Simulation summary

r2SCAN+rVV10 gives the (100) surface of Ir3Ni7 (C2/m) (12.6 Å film) (remark: doubtful: it includes the strain energy of another functional's geometry) a surface formation energy of 3.29 J/m2.
DFT (PBEsol) gives a (001)-oriented Y2Al surface (Pnma) (18.7 Å film) a surface formation energy of 1.36 J/m2.
TM gives the (11-20) surface of La2GaAl2Ge (P-6m2) (8.6 Å film) (remark: doubtful: it includes the strain energy of another functional's geometry) a surface formation energy of 1.41 J/m2.
r2SCAN+SOC gives a (110)-oriented SrSb2 surface (P2_1/m) (9.5 Å film) (remark: doubtful: it includes the strain energy of another functional's geometry) a surface formation energy of 0.51 J/m2.
EAM (force field) gives a (110)-oriented PtPd4Ni4 surface (I4/mmm) (11.3 Å film) a surface formation energy of 1.56 J/m2.
OFR2 gives the (001) surface of LaIrAl2 (Cmcm) (11.0 Å film) (remark: doubtful: it includes the strain energy of another functional's geometry) a surface formation energy of 1.38 J/m2.
HSE06 hybrid DFT predicts that a (110)-oriented Nb8In surface (I4/mmm) (6.9 Å film) (remark: doubtful: it includes the strain energy of another functional's geometry) has a surface formation energy of 2.74 J/m2.
HSE12 predicts that a (001)-oriented GaAlCl4 surface (P2_1/c) (9.4 Å film) (remark: doubtful: it includes the strain energy of another functional's geometry) has a surface formation energy of 0.02 J/m2.